BaSiN2 (Cmce)
functional: AMSET without the carriers' screening of phonons (r2SCAN's bands fitted to HSE06's, with spin-orbit coupling)
share of polar phonons in the pure crystal's scattering of holes at 600 K: 97 %
ratio of the best axis's peak power factor with holes at 600 K by AMSET to the worst axis's at that doping: 11.6
peak power factor with holes at 600 K by AMSET along the best axis: 9.7 μW/(cm K²)
conductivity with 10¹⁹ holes per cm³ at 600 K by AMSET: 4 S/cm
mobility with 10¹⁹ holes per cm³ at 600 K by AMSET: 2 cm²/(V s)

BaZnS2 (Pnma)
functional: AMSET without the carriers' screening of phonons (r2SCAN's bands fitted to HSE06's, with spin-orbit coupling)
share of polar phonons in the pure crystal's scattering of holes at 600 K: 97 %
ratio of the best axis's peak power factor with holes at 600 K by AMSET to the worst axis's at that doping: 22.7
peak power factor with holes at 600 K by AMSET along the best axis: 8.2 μW/(cm K²)
conductivity with 10¹⁹ holes per cm³ at 600 K by AMSET: 6 S/cm
mobility with 10¹⁹ holes per cm³ at 600 K by AMSET: 4 cm²/(V s)

Sr3P4 (Fdd2)
functional: AMSET without the carriers' screening of phonons (r2SCAN's bands fitted to HSE06's, with spin-orbit coupling)
share of polar phonons in the pure crystal's scattering of holes at 600 K: 94 %
ratio of the best axis's peak power factor with holes at 600 K by AMSET to the worst axis's at that doping: 2.0
peak power factor with holes at 600 K by AMSET along the best axis: 11.7 μW/(cm K²)
conductivity with 10¹⁹ holes per cm³ at 600 K by AMSET: 4 S/cm
mobility with 10¹⁹ holes per cm³ at 600 K by AMSET: 3 cm²/(V s)

Sr2Cu2ThSe5 (C2/m)
functional: AMSET without the carriers' screening of phonons (r2SCAN's bands fitted to HSE06's, with spin-orbit coupling)
share of polar phonons in the pure crystal's scattering of holes at 600 K: 99 %
ratio of the best axis's peak power factor with holes at 600 K by AMSET to the worst axis's at that doping: 4.1
peak power factor with holes at 600 K by AMSET along the best axis: 8.3 μW/(cm K²)
conductivity with 10¹⁹ holes per cm³ at 600 K by AMSET: 5 S/cm
mobility with 10¹⁹ holes per cm³ at 600 K by AMSET: 3 cm²/(V s)

chalcopyrite CdGeP2
functional: AMSET without the carriers' screening of phonons (r2SCAN's bands fitted to HSE06's, with spin-orbit coupling)
share of polar phonons in the pure crystal's scattering of holes at 600 K: 93 %
ratio of the best axis's peak power factor with holes at 600 K by AMSET to the worst axis's at that doping: 1.0
peak power factor with holes at 600 K by AMSET along the best axis: 32.7 μW/(cm K²)
conductivity with 10¹⁹ holes per cm³ at 600 K by AMSET: 92 S/cm
mobility with 10¹⁹ holes per cm³ at 600 K by AMSET: 57 cm²/(V s)

HfSnTe4 (Cmc21)
functional: AMSET without the carriers' screening of phonons (r2SCAN's bands fitted to HSE06's, with spin-orbit coupling)
share of polar phonons in the pure crystal's scattering of holes at 600 K: 95 %
ratio of the best axis's peak power factor with holes at 600 K by AMSET to the worst axis's at that doping: 2.2
peak power factor with holes at 600 K by AMSET along the best axis: 14.5 μW/(cm K²)
conductivity with 10¹⁹ holes per cm³ at 600 K by AMSET: 93 S/cm
mobility with 10¹⁹ holes per cm³ at 600 K by AMSET: 56 cm²/(V s)

ZrGeO3 (R-3)
functional: AMSET without the carriers' screening of phonons (r2SCAN's bands fitted to HSE06's, with spin-orbit coupling)
share of polar phonons in the pure crystal's scattering of holes at 600 K: 100 %
ratio of the best axis's peak power factor with holes at 600 K by AMSET to the worst axis's at that doping: 1.5
peak power factor with holes at 600 K by AMSET along the best axis: 2.3 μW/(cm K²)
conductivity with 10¹⁹ holes per cm³ at 600 K by AMSET: 13 S/cm
mobility with 10¹⁹ holes per cm³ at 600 K by AMSET: 8 cm²/(V s)

CaSb2Te4 (R-3m)
functional: AMSET without the carriers' screening of phonons (r2SCAN's bands fitted to HSE06's, with spin-orbit coupling)
share of polar phonons in the pure crystal's scattering of holes at 600 K: 94 %
ratio of the best axis's peak power factor with holes at 600 K by AMSET to the worst axis's at that doping: 5.2
peak power factor with holes at 600 K by AMSET along the best axis: 5.6 μW/(cm K²)
conductivity with 10¹⁹ holes per cm³ at 600 K by AMSET: 34 S/cm
mobility with 10¹⁹ holes per cm³ at 600 K by AMSET: 21 cm²/(V s)

Cu2ZnSiTe2S2 (C2)
functional: AMSET without the carriers' screening of phonons (r2SCAN's bands fitted to HSE06's, with spin-orbit coupling)
share of polar phonons in the pure crystal's scattering of holes at 600 K: 95 %
ratio of the best axis's peak power factor with holes at 600 K by AMSET to the worst axis's at that doping: 1.4
peak power factor with holes at 600 K by AMSET along the best axis: 30.2 μW/(cm K²)
conductivity with 10¹⁹ holes per cm³ at 600 K by AMSET: 32 S/cm
mobility with 10¹⁹ holes per cm³ at 600 K by AMSET: 20 cm²/(V s)

Si2TeS2 (Cc)
functional: AMSET without the carriers' screening of phonons (r2SCAN's bands fitted to HSE06's, with spin-orbit coupling)
share of polar phonons in the pure crystal's scattering of holes at 600 K: 75 %
ratio of the best axis's peak power factor with holes at 600 K by AMSET to the worst axis's at that doping: 8.6
peak power factor with holes at 600 K by AMSET along the best axis: 11.3 μW/(cm K²)
conductivity with 10¹⁹ holes per cm³ at 600 K by AMSET: 6 S/cm
mobility with 10¹⁹ holes per cm³ at 600 K by AMSET: 4 cm²/(V s)

Al2Se3 (Cc)
functional: AMSET without the carriers' screening of phonons (r2SCAN's bands fitted to HSE06's, with spin-orbit coupling)
share of polar phonons in the pure crystal's scattering of holes at 600 K: 92 %
ratio of the best axis's peak power factor with holes at 600 K by AMSET to the worst axis's at that doping: 32.0
peak power factor with holes at 600 K by AMSET along the best axis: 12.4 μW/(cm K²)
conductivity with 10¹⁹ holes per cm³ at 600 K by AMSET: 4 S/cm
mobility with 10¹⁹ holes per cm³ at 600 K by AMSET: 2 cm²/(V s)

chalcopyrite CuBSe2
functional: AMSET without the carriers' screening of phonons (r2SCAN's bands fitted to HSE06's, with spin-orbit coupling)
share of polar phonons in the pure crystal's scattering of holes at 600 K: 95 %
ratio of the best axis's peak power factor with holes at 600 K by AMSET to the worst axis's at that doping: 1.3
peak power factor with holes at 600 K by AMSET along the best axis: 26.9 μW/(cm K²)
conductivity with 10¹⁹ holes per cm³ at 600 K by AMSET: 78 S/cm
mobility with 10¹⁹ holes per cm³ at 600 K by AMSET: 48 cm²/(V s)